## Cd₂GaNaS₂Se₂ (space group Fmm2)
PBEsol results
bulk modulus B_0: 45 GPa

## Mg2GeSe4 (space group Fd-3m)
PBEsol results
bulk modulus B_0: 59 GPa